We ran r2SCAN on Hf migration along the hcp Ru (11-21)[1-100] symmetric tilt GB (remark: this method missed its lab check) and found that its segregation energy from its most stable site in bulk Ru (negative if bound) is -0.50 eV.